DFT results

Calculations on P at the Σ11 (113)[11̄0] STGB in fcc Rh (1.19 solute atoms per nm²) with RPBE (remark: the same calculation in r2SCAN missed its lab check) yield a minimum segregation energy over all sites, relative to the most stable bulk Rh site (negative if bound) of -0.85 eV.